Computed values

compound  space group  system  theory  remark  result
Ti$_4$ZnBi$_2$  I4/mcm  -  r2SCAN+rVV10  -  mass per unit volume 8.04 g/cm^3; decomposition energy (negative if stable) -7 meV per atom; cohesive energy E$_c$ 4.06 eV/atom; DOS at E$_F$ 0.63 per eV per atom
CsAgSn$_3$  I4mm  -  r2SCAN+rVV10  -  magnetic moment 0.00 μB per atom
Hf3V3N  Fd-3m  no spin  r2SCAN+rVV10  -  ΔE$_f$ -0.62 eV/atom
Ti$_3$MoIr$_2$(010) slab  Cmmm  -  r2SCAN meta-GGA  -  work function φ 4.44 eV
Ge$_3$SiO$_8$  P3$_2$21  -  a search for hops corrected in HSE06 (with a learned potential, which alone relaxed some or all structures)  -  copper interstitial migration energy along the most favorable pathway (HSE06) 0.15 eV
Nb$_3$Te$_2$  I4/mmm  -  vdW-DF-cx  -  ΔE$_f$ -0.35 eV/atom
Pr$_4$RuHg  F$\bar{4}$3m  -  r2SCAN+rVV10  4f moments left out  magnetic moment 0.00 μB per atom
Pd$_2$S  Cmcm  -  r2SCAN meta-GGA  -  ΔE$_f$ -0.18 eV/atom
ScNbP  Pnma  -  DFT-LDA  -  mass per unit volume 5.75 g/cm^3; decomposition energy (negative if stable) -73 meV per atom; DOS at E$_F$ 0.50 per eV per atom
Y$_3$ThSb$_4$  Cmmm  -  r2SCAN+rVV10  -  incompressibility 71 GPa
La$_4$RhTe$_3$  P2/c  -  r2SCAN+rVV10  -  calculated band gap E$_g$ 0.00 eV
BaTi(PO4)2  C2/m  -  r2SCAN meta-GGA  -  atomic volume 13.9 Å^3/atom